## CaAl₂ZrO₆ (space group R32, no. 155)
PBE results
mean atomic volume: 10.1 Å³/atom

## ordered In₀.₅Al₀.₅Sb (space group R3m, no. 160), under 2 GPa
PBE results
mean atomic volume: 31.8 Å³/atom

## AlBN₂ (space group R3, no. 146)
PBE+D3(BJ) results
mean atomic volume: 10.8 Å³/atom

## MnFePt₃Ni₃ (space group P4̄m2, no. 115)
PET-OMat-S (machine-learned potential) results
mean atomic volume: 12.9 Å³/atom